A nitrogen-for-oxygen substitution (N(O)) (site 3 of 3) in Ba₆O₅F (C2/m, no. 12) (1 in 15) was studied in DFT-r2SCAN, where its a equals 6.806 Å, its b lattice parameter equals 11.79 Å, its lattice parameter c equals 6.804 Å, its mean dopant–neighbour distance over the 6 closest atoms equals 2.743 Å and its relative change in volume per atom equals 0.977 %. Within DFT-r2SCAN, β-molybdenum monoboride is found to have a DOS near E_F (about ±0.2 eV) of 0.419 states/eV per atom and an average Fermi velocity of 6.096 10⁵ m/s. the RuCoNi (010) surface (Pmm2, no. 25) (8.9 Å film) was studied in DFT-PBEsol, where its mean nearest-neighbour distance equals 2.431 Å, its geometric slab thickness excluding atomic radii equals 7.104 Å and its closest atom–atom distance equals 2.367 Å. Within DFT-PBEsol, a molybdenum-for-scandium substitution (Mo(Sc)) (11-fold site) in Sc₄TeSe (P2₁/m, no. 11) (1 in 16) is found to have a DOS near E_F (about ±0.4 eV) of 0.918 states/eV per atom. A neutral germanium-on-phosphorus antisite defect (Ge(P)) in Fr₂GeP₂ (Ibam, no. 72) (30-atom cell) was studied in DFT-r2SCAN, where its total spin moment per cell equals 1 μ_B and its highest spin magnetic moment among all atomic sites equals 0.292 μ_B. Within DFT-r2SCAN, a strontium-for-protactinium substitution (Sr(Pa)) in protactinium diphosphide (PaP₂) (P4/nmm, no. 129) (1 in 8) (remark: doubtful) is found to have a DOS near E_F (about ±0.4 eV) of 0.569 states/eV per atom. Within PET-OMAD-S (machine-learned potential), a neutral Al vacancy (8-fold site) in RhAl3 (P42/mnm) (32-atom cell, Rh-rich) is found to have a defect formation energy of 0.78 eV. The (111) surface of VPd3 (Pm-3m) (11.1 Å film) was studied in BEEF-vdW (remark: doubtful: it includes the strain energy of another functional's geometry), where its γ_surf equals 1.51 J/m2. A neutral indium-on-sulfur antisite defect (In(S)) (4-fold site) in Co₄InS₈ (F4̄3m, no. 216) (26-atom cell) was studied in DFT-r2SCAN, where its mean outward NN displacement Δr around the defect equals 0.281 Å and its largest atomic shift in the host crystal equals 0.376 Å. Within DFT-PBEsol, the Ti₂Mo (001) surface (I4/mmm, no. 139) (9.4 Å film) is found to have a γ_surf of 1.60 J/m2. Mn₆CN₂ (P3̄1m, no. 162) was studied in DFT (LDA), where its DOS near E_F (about ±0.4 eV) equals 1.009 states/eV per atom, its spin polarization P close to the Fermi level equals 16.61 % and its highest spin magnetic moment among all atomic sites equals 1.839 μ_B. A (112̄0) slab of calcium zirconate (CaZrO₃) (R3c, no. 161) (11.3 Å film) was studied in HSEsol, where its electron affinity (EA) equals 1.71 eV. A fluorine-for-sulfur substitution (F(S)) (site 4 of 4) in 6R-tantalum disulfide (1 in 16) was studied in rVV10, where its DOS near E_F (about ±0.4 eV) equals 0.573 states/eV per atom. Within DFT-PBEsol, a neutral Al vacancy (site 1 of 2) in Y3AlO6 (R-3) (40-atom cell) is found to have a total spin moment per cell of 3 μ_B and a highest spin magnetic moment among all atomic sites of 0.252 μ_B. Within PET-MAD-S 1.6 (machine-learned potential), Sc5GeTe4 (I4/m) is found to have a lowest q = 0 optical phonon frequency ν_opt (minus sign if imaginary) of 61.05 cm⁻¹. Ni₆ZnGa₈ (R3̄, no. 148) was studied in DFT-PBEsol, where its average volume per atom equals 13.5 A^3/atom. A neutral antimony-on-arsenic antisite defect (Sb(As)) (next to 3 Ga and 1 In) in InGa₃As₃Sb (Pm, no. 6) (32-atom cell) was studied in DFT-r2SCAN, where its mean outward NN displacement Δr around the defect equals 0.134 Å and its largest atomic shift in the host crystal equals 0.140 Å. Co3Pt2NiSi3 (P3m1) was studied in DFT-PBEsol, where its a equals 3.799 Å, its lattice parameter c equals 9.345 Å, its mass density equals 10.09 g/cm³, its mean nearest-neighbour distance equals 2.287 Å and its closest atom–atom distance equals 2.212 Å. Within DFT-HSE06, a (110) film of CaMgY2 (about 8 Å thick (on the ordered crystal's own axes), with Ba for the outermost Ca) is found to have a DOS near E_F (about ±0.2 eV) of 1.266 states/eV per atom. Within DFT-HSE06, a neutral selenium-on-germanium antisite defect (Se(Ge)) (site 5 of 7) in Ge₇S₃Se₂Te₂ (Cm, no. 8) (42-atom cell, from the pure elements) (remark: doubtful: it includes the strain energy of another functional's geometry) is found to have a defect formation energy of 1.01 eV. Within DFT-r2SCAN, LaCu₂O₄ (I4₁/a, no. 88) is found to have a calculated VBM–CBM gap of 0.00 eV. NbPdGe (P-62m) was studied in DFT-PBEsol, where its DOS near E_F (about ±0.4 eV) equals 0.713 states/eV per atom. Sc₅TiIn₆ (Immm, no. 71) was studied in PBEsol+DMFT, where its maximum dynamically screened moment of a d shell in the paramagnetic state equals 1.236 μ_B and its maximum instantaneous local moment of a d shell equals 1.924 μ_B. Within DFT-PBEsol, Nb₂Pd₉In (P4/mmm, no. 123) is found to have a DOS near E_F (about ±0.4 eV) of 0.765 states/eV per atom. A neutral S vacancy (4-fold site) in KAlS2 (C2) (32-atom cell) was studied in DFT-HSE06, where its calculated maximum gap around the Fermi energy equals 3.219 eV and its calculated electronic gap between occupied and empty levels equals 3.219 eV. A molybdenum-for-vanadium substitution (Mo(V)) (5-fold site) in barium pyrovanadate (Ba₂V₂O₇) (P1̄, no. 2) (1 in 8) was studied in DFT-PBEsol (remark: doubtful: the cell isn't fully relaxed), where its total spin moment per cell equals 1 μ_B and its highest spin magnetic moment among all atomic sites equals 0.312 μ_B. Within DFT-r2SCAN, a nickel-for-palladium substitution (Ni(Pd)) in SrPdPt₂O₆ (Cmmm, no. 65) (1 in 4) is found to have an a of 7.321 Å, a b lattice parameter of 10.34 Å, a lattice parameter c of 3.219 Å, a mean dopant–neighbour distance over the 4 closest atoms of 1.911 Å and a relative change in volume per atom of -1.018 %. Ti₂HgCl₄ (C2/m, no. 12) was studied in HSE06+D3, where its calculated maximum gap around the Fermi energy equals 0.598 eV and its calculated electronic gap between occupied and empty levels equals 0.598 eV. Within DFT-PBEsol, the Cd₄HgO₅ (100) surface (C2/m, no. 12) (19.3 Å film) is found to have a DOS near E_F (about ±0.2 eV) of 0.089 states/eV per atom. Within DFT-PBEsol, Ru₈Ge (C2/m, no. 12) (remark: doubtful: it relaxed to a cell whose proportions differ from the given one's by over 8%) is found to have a DOS near E_F (about ±0.4 eV) of 0.907 states/eV per atom. Within DFT-r2SCAN, a neutral indium-on-scandium antisite defect (In(Sc)) in Sc₂In₃GaN₆ (C2/m, no. 12) (36-atom cell) (remark: doubtful: the cells may differ in a second way, such as a distortion that only some of them made, so their differences needn't come from the stated change) is found to have a largest atomic shift in the host crystal of 0.270 Å. Within DFT-PBEsol, a (110) film of Co2PtAl3 (about 8 Å thick (on the ordered crystal's own axes)) is found to have a net magnetization of 0.16 μB/atom.